First-principles data

PbB₂ZrO₆ (R3̄) by DFT (r2SCAN) → hole effective mass (harmonic mean over directions) 2.123 m0
sodium hexafluorohafnate (P6̄2m) by DFT-PBEsol → electron band mass 0.59 m0
HfZrAs₂S₂ (Imm2) by DFT-PBEsol → Debye temperature Θ_D from the average sound velocity 400.5 K
Y₂AgAu (Fm3̄m) by DFT-PBEsol → polycrystalline longitudinal sound velocity 3.826 km/s, aggregate shear-wave velocity V_S 1.918 km/s, Debye temperature Θ_D from the average sound velocity 226.5 K
TaRuAs (F4̄3m), -1.5% biaxial strain parallel to (111) by SCAN → elastic strain energy 7.189 meV per atom, direction-averaged in-plane stress σ_ip (positive for tension) -5.195 GPa
LiSr₄B₃N₆ (Im3̄m) by HLE16 → calculated band gap 3.59 eV
InGaB₂N₄ (I4̄2m), +0.8% biaxial strain parallel to (110) by PET-OMat-S (machine-learned potential) → elastic strain energy 1.865 meV per atom, direction-averaged in-plane stress σ_ip (positive for tension) 3.961 GPa
NaLiCa2AsP (Pm), 2 + 2 superlattice by DFT-PBEsol → static dielectric constant 10.7